Within r2SCAN, an O atom (bonded to 3 In and 1 Zn; 2.73 Å from the defect) at an O vacancy holding one H (charge +1; as H on metal; the missing O was bonded to 3 In and 1 Ga; nearest metals In at 2.1 Å, In at 2.2 Å, Ga at 2.3 Å, In at 2.3 Å and Ga at 3.3 Å) in amorphous InGaZnO4 (remark: such values missed their lab check; a learned potential made the glass) is found to have a quadrupole coupling C_Q of ¹⁷O of 1.20 MHz and a field-gradient asymmetry η of 0.89.